Calculations on In2Pd16Ti9 in C2/m (far pair) with SOGGA11 yield a D(E) averaged from about 0.4 eV below to about 0.4 eV above EF of 0.515 states/eV per atom.

Calculations on Al substituting for Ga (next to 12 Ga) in AgGa7 in Fm-3m (1 in 28) with DFT (PBEsol) yield a D(E) averaged from about 0.4 eV below to about 0.4 eV above EF of 0.396 states/eV per atom.

With HSE06 hybrid DFT, we obtain for a neutral As-on-Se antisite defect (site 1 of 2) in AsAuSe2Y4 in P2/m (32-atom cell) a D(E) averaged from about 0.4 eV below to about 0.4 eV above EF of 0.456 states/eV per atom.

Calculations on Li substituting for Ga in Y2CuGa in P4/mmm (1 in 8) with HSE06 hybrid DFT yield a D(E) averaged from about 0.4 eV below to about 0.4 eV above EF of 0.557 states/eV per atom.

With HSE03, we obtain for W substituting for Mo in C4HfMoZr2 in R3m (1 in 4) (remark: doubtful: the cells may differ in a second way, such as a distortion that only some of them made, so their differences needn't come from the stated change) a D(E) averaged from about 0.4 eV below to about 0.4 eV above EF of 0.187 states/eV per atom.

Calculations on Fe substituting for Cu in CoCu2 in I4/mmm (10% Fe) with DFT (PBEsol) yield a D(E) averaged from about 0.4 eV below to about 0.4 eV above EF of 0.857 states/eV per atom, a spin polarization around the Fermi energy of -59.77 %, a net magnetic moment of the simulation cell (spin only) of 10.4 Bohr magnetons and a largest atomic spin magnetic moment of 2.537 Bohr magnetons.

Calculations on ZrTe3 in P21/m with DFT-LDA yield a D(E) averaged from about 0.4 eV below to about 0.4 eV above EF of 0.342 states/eV per atom.

With HSE12s, we obtain for Al16Rh7Ti6 in Fm-3m a D(E) averaged from about 0.4 eV below to about 0.4 eV above EF of 0.441 states/eV per atom.